Relaxed structures from a DFT study of the aqueous cleavage of the Si-Si bond of SiH(SiH3)F-SiH3 (a cluster model of silicon) by water (helped by NH3); 3 further explicit waters

They can include metastable forms and fragments. Learned potentials proposed many of the starting structures.

The products' complex (1 F, 18 H, 1 N, 4 O and 3 Si atoms, singlet), relaxed in B3LYP-D4 in a continuum of water:
27
pbc="F F F"
F 0.18 3.264 1.426
Si -0.65 1.953 0.856
Si -1.952 1.225 2.683
Si -2.236 -0.609 -1.828
O 0.258 -1.735 1.001
N 1.604 0.228 -1.924
O 1.791 -2.505 -1.132
O 0.365 0.835 0.349
O 2.879 0.71 1.378
H -1.479 2.545 -0.232
H -2.84 2.304 3.2
H -2.813 0.073 2.302
H -1.071 0.785 3.8
H -1.234 -1.693 -1.698
H -2.743 -0.229 -0.489
H -3.367 -1.087 -2.663
H 0.714 -1.825 1.851
H 1.28 -3.136 -1.661
H 1.732 -0.802 -1.807
H 2.519 0.684 -1.983
H 1.07 0.58 -1.064
H 1.08 0.42 -2.783
H 1.231 -2.323 -0.334
H -1.611 0.566 -2.48
H 3.074 -0.238 1.399
H 0.264 -0.754 0.804
H 1.951 0.765 1.031

An intermediate (1 F, 18 H, 1 N, 4 O and 3 Si atoms, singlet), relaxed in B3LYP-D4 in a continuum of water:
27
pbc="F F F"
F 0.698 1.592 1.34
Si 0.386 1.254 -0.594
Si 1.058 3.501 -0.741
Si -1.801 0.818 0.15
O -0.528 -1.619 -2.912
N 0.752 -0.534 2.932
O 0.204 0.889 -2.331
O -1.044 -2.932 -0.59
O 1.004 -2.698 1.181
H 1.404 0.187 -0.432
H 2.464 3.679 -0.273
H 0.996 4.061 -2.124
H 0.209 4.379 0.113
H -2.409 2.033 0.766
H -2.736 0.371 -0.924
H -1.82 -0.239 1.202
H -0.231 -0.684 -2.722
H 0.215 -2.032 -3.377
H 1.543 -0.515 3.584
H 0.828 -1.378 2.311
H -0.118 -0.583 3.471
H -0.382 1.486 -2.82
H -0.872 -2.435 -1.433
H -1.89 -2.593 -0.26
H 0.246 -2.78 0.546
H 1.076 -3.568 1.602
H 0.751 0.339 2.338

An intermediate (1 F, 18 H, 1 N, 4 O and 3 Si atoms, singlet), relaxed in B3LYP-D4 in a continuum of water:
27
pbc="F F F"
F 1.497 -2.155 0.578
Si 0.153 -1.709 -0.53
Si -1.329 -1.201 1.23
Si 1.546 -0.112 -1.554
O -2.124 1.542 -1.674
N -1.383 -1.295 -1.876
O -0.286 2.74 -0.027
O 0.741 1.733 2.301
O 2.444 -0.415 2.414
H 0.119 -3.085 -1.084
H -1.92 0.155 1.085
H -2.466 -2.167 1.212
H -0.685 -1.288 2.567
H 0.851 0.743 -2.555
H 2.65 -0.819 -2.264
H 2.178 0.774 -0.543
H -2.983 1.665 -1.243
H -1.47 1.944 -1.051
H -1.709 -0.311 -1.84
H -1.084 -1.474 -2.84
H -2.201 -1.893 -1.722
H 0.481 3.044 -0.534
H 0.092 2.32 0.785
H 1.346 0.95 2.325
H 0.055 1.541 2.958
H 3.334 -0.152 2.137
H 2.153 -1.074 1.744

The reactants' complex (1 F, 18 H, 1 N, 4 O and 3 Si atoms, singlet), relaxed in B3LYP-D4 in a continuum of water:
27
pbc="F F F"
F -0.656 2.059 2.981
Si -0.45 1.069 1.633
Si -2.125 1.844 0.183
Si -0.747 -1.079 2.531
O 3.489 1.032 -1.153
N -1.768 -2.152 -1.195
O -0.005 -0.284 -0.364
O 1.008 1.406 -2.265
O 2.531 -1.259 0.021
H 0.938 1.425 1.265
H -1.539 2.559 -0.983
H -2.945 0.716 -0.328
H -3.035 2.791 0.886
H -1.019 -1.016 3.995
H 0.458 -1.926 2.327
H -1.903 -1.754 1.885
H 2.979 -0.461 -0.357
H 4.139 0.894 -1.858
H -1.524 -3.093 -0.875
H -2.695 -1.946 -0.816
H -1.87 -2.205 -2.211
H -0.657 -0.997 -0.683
H 2.643 1.251 -1.617
H 0.543 0.818 -1.618
H 0.611 2.281 -2.136
H 2.736 -1.241 0.968
H 0.865 -0.732 -0.217

An intermediate (1 F, 18 H, 1 N, 4 O and 3 Si atoms, singlet), relaxed in B3LYP-D4 in a continuum of water:
27
pbc="F F F"
F -0.991 -1.555 1.949
Si -1.725 -0.08 1.961
Si -0.529 1.234 3.501
Si 0.944 2.203 -0.046
O 0.549 0.22 -3.107
N 2.087 -1.263 -1.256
O -1.654 -0.929 -1.871
O -0.133 -2.831 -0.522
O -1.705 0.533 0.447
H -3.127 -0.38 2.329
H -0.943 2.655 3.386
H 0.933 1.12 3.269
H -0.827 0.762 4.881
H 1.267 2.614 -1.481
H 1.337 3.498 0.644
H 2.218 1.412 0.227
H 0.616 1.127 -2.764
H -0.302 -0.125 -2.746
H 2.888 -1.792 -1.615
H 2.402 -0.631 -0.51
H 1.352 -1.916 -0.888
H -2.523 -1.044 -2.285
H -0.749 -2.284 -1.062
H 1.648 -0.696 -2.021
H -0.367 -2.602 0.394
H -1.808 -0.389 -1.058
H -0.859 1.138 0.246
